Calculated properties

compound	case	theory	average vanadium–fluorine bond length [Å]	d_avg(V–OH) [Å]	mean V–O(water) bond distance [Å]	number of hydrogen bonds accepted from the solute by outer-shell water molecules	H-bond count with outer waters (solute as acceptor)
[VF₂(OH)₂(H₂O)₂]− in water	octahedral, triplet	B3LYP-D4/C-PCM with 12 explicit outer waters	1.974	1.931	2.155	4	7